Simulation summary

| Formula | Symmetry | Theory | Volume at room temperature from a machine-learned potential including vibrational effects [A^3/atom] |
|---|---|---|---|
| CeLuCo4 | F-43m | a learned potential, at 300 K with vibrations, on a structure that the potential relaxed and DFT didn't | 15.13 |